Computed values

Pt$_{2}$SnSTe$_{4}$Se [Cm, monoclinic] by PET-MAD-S 1.6 (machine-learned potential) (remark: doubtful: it includes the strain energy of another functional's geometry) => excess enthalpy over a mechanical mixture of Cm SnPt$_{2}$SSe$_{5}$ and Cm SnPt$_{2}$STe$_{5}$ -4.596 meV/atom
Ru$_{3}$MnV$_{2}$ [P4/mmm, tetragonal] by r2SCAN (remark: not the ground state) => calculated electronic band gap 0.00 eV
Mg2Zn3S3Te2 [R3m] by PET-OMAD-S (machine-learned potential) => second-order elastic constant C$_{44}$ 1.75 GPa, isotropic Poisson ratio (VRH) 0.417, longitudinal acoustic velocity (polycrystalline average) 4.035 km/s, polycrystalline transverse sound velocity 1.520 km/s, Debye temperature Θ$_{D}$ from the average sound velocity 177.9 K
IrO3 [R-3c] by MACE-MPA-0 (machine-learned potential) => V/N 11.4 Å³/atom
Ta$_{2}$PtSe$_{6}$, substitutional Mo impurity at the Ta site (Mo$_{\mathrm{Ta}}$) in a sheet, 1-in-6 replacement by r2SCAN (remark: doubtful) => work function Φ 5.06 eV
La2Ru2Ir2As3P [C2] by MACE-MPA-0 (machine-learned potential) (remark: doubtful: it relaxed to a cell whose proportions differ from the given one's by over 8%) => E$_{form}$ -0.83 eV atom⁻¹
Zr2AgS4 [I41/amd], neutral Zr vacancy, 28-atom cell, from the pure elements by PET-OMat-S (machine-learned potential) => formation enthalpy 3.48 eV
Bi$_{3}$Sr$_{4}$Ba$_{2}$O$_{2}$ [I4/mmm, tetragonal], (1 0 1) facet, thickness t = 9.9 Å by MACE-MPA-0 (machine-learned potential) => specific surface energy 0.52 J m-2
Hf$_{2}$Mg$_{3}$ [R-3m, rhombohedral], (11-20) facet, thickness t = 11.1 Å by MS0 (remark: doubtful: it includes the strain energy of another functional's geometry) => specific surface energy 1.28 J m-2
Sc4InSnC2 [P-6m2], (11-20) surface, 6.6 Å film by AM05 (remark: doubtful) => mean density of states in a window of roughly ±0.2 eV centred on E$_{F}$ 0.356 states/eV per atom
Al$_{6}$Cu$_{2}$NiPt [Cm, monoclinic], substitutional Mn impurity at the Pt site (Mn$_{\mathrm{Pt}}$), 1-in-4 replacement by r²SCAN+rVV10 (remark: doubtful: it includes the strain energy of another functional's geometry) => substitution energy 2.45 eV
CoMn$_{3}$ [Pm-3m, cubic], substitutional Ir impurity at the Co site (Ir$_{\mathrm{Co}}$), 1-in-8 replacement by PBEsol (remark: doubtful) => mean density of states in a window of roughly ±0.4 eV centred on E$_{F}$ 1.387 states/eV per atom